| Crystal | Theory | Remark | Result |
|---|---|---|---|
| BaHfN2(001) [P4/nmm] with a ZnGa2O4(100) [Fd-3m] overlayer | r2SCAN+rVV10 with HSE06 band edges | - | valence band step from BaHfN2 to ZnGa2O4 -3.13 eV; conduction band step from BaHfN2 to ZnGa2O4 -0.85 eV |
| InBi contact to H-terminated diamond(110) | r2SCAN meta-GGA | - | interfacial energy γ -0.43 J/m2 |
| MoSi2(110) [I4/mmm]/FeAs2(010) [Pnnm] contact | r2SCAN+rVV10 with HSE06 band edges | this method failed a lab check: a barrier's change between two metals on one substrate | electron injection barrier 0.35 eV; hole injection barrier 0.97 eV |
| ZrN(100) [Fm-3m] on ZnS(110) [F-43m] | r2SCAN+rVV10 | this method failed a lab check: work of separation | ideal work of separation 0.94 J/m2 |